Computed values

Q: What does transition-state theory with Eckart tunneling on ωB97M-V//ωB97X-D3(BJ) give for the homogeneous gas-phase protolytic reaction between SiH2Cl2 and CH3CH2OH producing SiH2ClOCH2CH3 and HCl (remark: this method missed its lab check on rates; part of the path wasn't followed, so the barrier may be higher)?
A: The log10(k∞/cm³ molecule⁻¹ s⁻¹) at 100 °C is -19.4, the log10(k∞/cm³ molecule⁻¹ s⁻¹) at 200 °C is -18.5, the log10(k∞/cm³ molecule⁻¹ s⁻¹) at 300 °C is -17.8 and the log10(k∞/cm³ molecule⁻¹ s⁻¹) at 400 °C is -17.3.

Q: What does r²SCAN give for the antipolar Pbca phase of ZrO2 with 3.12% of anion sites occupied by N and 1.56% of O sites left vacant for charge compensation (in its most stable orientation for a coherent match to the (111) plane of the polar polymorph under 0% biaxial strain, Zr32O61N2 supercell) (remark: not checked against measurements)?
A: The ΔE vs. polar Pca21 film is -7.2 meV per formula unit.

Q: What does LAK on r2SCAN geometries give for a Zn atom (bonded to 4 O; 3.76 Å from the defect) at an O vacancy (charge +2; the missing O was bonded to 1 In and 3 Zn; nearest metals Zn at 1.8 Å, In at 2.5 Å, Zn at 2.5 Å, Zn at 2.6 Å and In at 3.3 Å) in amorphous In-Zn oxide (In:Zn = 1:2) (remark: such values missed their lab check; a learned potential made the glass; includes a lasting rearrangement of the glass)?
A: The ⁶⁷Zn NQCC (C_Q) is 25.1 MHz.

Task: estimate the ωB97X-D3(BJ) result for the gas-phase reaction MoOCl4 + Si(OCH3)(OSiH3)3 → Mo(OSi(OSiH3)3)(CH3O)Cl4 (second reactant: a molecular model of a methoxy group; surface modeled: silica).
Answer: ΔSr(T = 298 K, P = 1 bar) -214.3 J/(mol K) and ΔZPVE from reactants to products 6.0 kJ mol⁻¹

Q: What does r2SCAN+rVV10 give for H2Se adsorbed on the clean m-ZrO2(-111) surface (molecular adsorption, coverage 0.75 nm⁻²) (remark: at best metastable, as a reacted form is lower in r2SCAN+rVV10)?
A: The adsorbate net charge from Bader analysis is 0.04 e and the adsorption-induced vacuum level shift is -0.24 eV.

Q: What does DD-r2SCAN give for a complex of magnesium-site gallium and a hydrogen interstitial defect in MgO (space group Fm-3m) (most stable geometry for each charge state) (remark: not checked against measurements)?
A: The algebraically smallest eigenvalue of Pij, the elastic dipole tensor, in the -2 charge state with EF at the valence-band edge (positive if the crystal expands) is 28.3 eV, the second-largest principal value of the elastic dipole tensor Pij at q = -2 with the Fermi level at the valence band edge (positive sign for expansion) is 29.2 eV and the largest elastic dipole eigenvalue at charge -2, Fermi energy at the valence-band maximum (positive if the lattice expands) is 29.2 eV.

Q: What does rev-vdW-DF2 give for MoF6 adsorbed on O-precovered Mo(110) with 10.7 O atoms per nm² (simulation cell of 1.12 nm² in the surface plane) (remark: the layer rearranges into a higher form than its reference, and a lower one may exist; an adsorbed state may be short-lived; the layer has a lower arrangement that the search missed)?
A: The q_ads (Bader) is -1.03 e, the ΔΦ_ads is 0.44 eV and the highest harmonic vibrational frequency of the adsorbate is 687 cm-1.

Task: estimate the rev-vdW-DF2 result for the reaction Al(C2H5)3* → Al(C2H5)2* + C2H5* on Al/Ni-terminated NiAl(110) precovered with 3.0 Me-amd per nm² (1.64 nm² cell, Me-amd: N,N'-dimethylacetamidinate) (remark: this method missed its lab check on clean surfaces' barriers; the barrier may be too high, as the path starts above the reactants' lowest state; it binds differently on the clean surface; the clean surface's cell may differ in width).
Answer: change in transition-state energy from the clean surface, with both energies relative to the gas 2.16 eV

Task: estimate the rev-vdW-DF2 with spin-orbit coupling result for a bilayer of GaSe-type Ga2SSe (S-Ga-Ga-Se from the bottom) on GaSe in AbbA CbbC stacking (sites lettered from the bottom, anions in capitals, strained to a common lattice) (remark: not checked against measurements).
Answer: calculated bandgap 1.34 eV

Task: estimate the harmonic transition-state theory on RPBE//rev-vdW-DF2 result for the reaction CH3CCHCCH3* → CH3CCHCCH2* + H* on Co/Si-terminated CoSi2(110).
Answer: log10 k_fwd (s⁻¹) at 200 °C 0.8, log10 k_fwd (s⁻¹) at 300 °C 2.9, log10 k_fwd (s⁻¹) at 400 °C 4.3 and lg(k_rev/s⁻¹) at 300 °C, site-normalised, unit coverages 6.3

Q: What does r²SCAN give for amorphous indium tin oxide (In:Sn = 9:1 in atomic ratio) with interstitial hydrogen (charge -1, hydroxyl O bonded to In at 2.25, 2.30 and 2.30 Å, next O at 2.14 Å from H) (remark: a learned potential made the glass; this method's wavenumbers just missed their lab check)?
A: The harmonic O-H stretching frequency is 3598 cm-1, the bond length d(O-H) is 0.970 Å and the Bader charge on H is 0.53 e.

Q: What does PBEsol on r2SCAN+rVV10 geometries give for a shorted Hf0.5Zr0.5O2-based FeCAP (Pca21 phase, (001) orientation) with CoSi2(001) electrodes terminated by silicon (8 cation planes thick, ordered alloy, fluorite-type CoSi2 strained to fit the film, abrupt single-domain model, polarization counted from cubic fluorite, with 1 O added for each outermost cation at its top interface, polarized away from the top interface) (remark: the same calculation in HSE06 missed its lab check; the electrode is strained by up to 5.1%)?
A: The electron barrier height for polarization directed away from the interface is 1.19 eV, the electron barrier Φe at the interface with positive bound polarization charge is 1.26 eV, the p-type SBH (polarization away from the interface) is 2.82 eV and the hole barrier height for polarization directed toward the interface is 2.76 eV.

Task: estimate the RPBE//r2SCAN+rVV10 result for a neutral Bi atom on Si's site in strained Si(001)-2x1:H (+1.5% in-plane, negative for compression) (2.44 nm² slab cell) (remark: r2SCAN+rVV10 missed its lab check).
Answer: ΔE_seg (L9 → L1, surface layer), <0 favourable 0.08 eV, ΔE(9→2), negative when favorable -0.37 eV, ΔE_seg (L9 → L3, trough site between dimer rows), <0 favourable -0.28 eV, segregation energy from the ninth to the third atomic layer (under a dimer row), negative if favourable 0.11 eV, energy of the atom in the fourth layer between the dimer rows relative to the ninth layer -0.21 eV and segregation energy from layer 9 to layer 4 (beneath a dimer row), negative if favorable 0.21 eV

Task: estimate the DD-PBE0 on HSE06 geometries result for a complex of aluminum-site hafnium and an aluminum monovacancy in α-Al2O3 (charge +1, spin 3/2, about C1 symmetry, nucleus: O with 3 Al at 1.89 to 1.95 Å, 3.23 Å from the atom with the most spin) (remark: the ground state is unsure).
Answer: isotropic hyperfine interaction with the oxygen-17 nucleus -19.1 MHz, electron–nuclear dipolar coupling constant T for ¹⁷O (A∥ = A_iso + 2T) -42.4 MHz, CQ(¹⁷O) -13.9 MHz and net spin within the atom's Voronoi cell 0.831 electrons

Q: What does harmonic transition-state theory on optB88-vdW//rev-vdW-DF2 give for SiHCl3* → SiCl3* + H* on Co/Si-terminated CoSi(100) with 4.3 preadsorbed PF3 per nm² (simulation cell of 1.17 nm² in the surface plane) (remark: the same calculation in rev-vdW-DF2 missed its lab check on clean surfaces' barriers; may be too fast, as any rise to the separated fragments isn't counted)?
A: The log₁₀ of the reaction probability per gas-surface collision at 300 °C, without blocking by the layer is -0.4.

Q: What does r2SCAN+rVV10 give for a gain peak (mostly the antisymmetric C-H stretch of CH3 bonded to C) in the infrared difference spectrum (after less before, reacting groups only, field normal to the surface, 20 cm-1 line width) of the step ZnEt* → Zn* + Et* (earlier: ZnEt2 dissociates at its bond to Et) on Ir(111) with no preadsorbed species (lateral cell size 1.0 nm²) (remark: such values missed their lab check in r2SCAN+rVV10; noisy force constants; the product may have lower forms)?
A: The band position (harmonic approximation) is 3022 cm-1.